Computed values

CuErO8W2 in P2/c by DFT (r2SCAN) (remark: 4f moments left out) → magnetic moment 0.00 μB/atom
N13Nb12 in P63/m by DFT (r2SCAN) (remark: the magnetic order is undecided) → magnetic moment 0.03 μB/atom